Compound  Symmetry  Theory  Remark  Highest-frequency Γ mode without LO–TO splitting [cm⁻¹]
Ga4In2S3Te3  Cm  rVV10  without LO-TO splitting  302
Cs2Pb2Se4Sr  C2/m  MACE-MPA-0 (machine-learned potential)  without LO-TO splitting  171